DFT results

* Ba2ZrTiO6 (Pmm2), neutral Zr-on-Ti antisite, 40-atom cell, from the pure elements: DFT-r2SCAN formation energy E$_f$ -0.88 eV
* CoNiSi$_4$ (P4/mmm, tetragonal), (101) surface, 6.2 Å film: PBE+rVV10L electron work function 5.05 eV
* WMoTe$_4$ (P$\bar{6}$m2, hexagonal), antimony at the tellurium position (next to 3 W), 1 in 16: PBE+rVV10L (remark: doubtful: it includes the strain energy of another functional's geometry) substitution energy 1.17 eV
* MgZnSiO4 (Imma), neutral O vacancy (next to 1 Mg, 1 Si and 2 Zn), 28-atom cell, from the pure elements: DFT-PBEsol formation energy E$_f$ 5.18 eV
* AlCu (R$\bar{3}$m, rhombohedral), (10$\bar{1}$0) surface, 6.4 Å film: MACE-MPA-0 (machine-learned potential) surface energy 1.00 J m-2
* Rb$_2$SiBrI$_5$ (I4mm, tetragonal): HSE06@PBE calculated E$_g$ (direct) 0.989 eV
* Hf$_2$Se$_3$S, ultrathin sheet: HSE03 valence band maximum below the vacuum level 6.14 eV
* Li2PdO2 (Immm), (010) surface, 5.7 Å film: DFT-PBE valence band maximum below the vacuum level 4.20 eV
* SnGeO4 (Cmmm), (100) surface, 9.7 Å film: DFT-PBEsol valence band maximum below the vacuum level 7.77 eV
* PtPdF8 (C2), (100) surface, 6.7 Å film: DFT (LDA) CBM depth below vacuum 8.87 eV
* griceite (LiF), (110) surface, 12.9 Å film: DFT-PBE surface energy 0.75 J m-2; vs experiment: LiF (Fm-3m): surface energy 0.34 J/m² (single crystal, solid-vapour)
* KAs4O6Cl (P6/mmm), Ge substituting for As, 1 in 12: DFT-PBE net spin magnetization integrated over the cell 1 μ_B, maximum atom-resolved spin moment 0.200 μ_B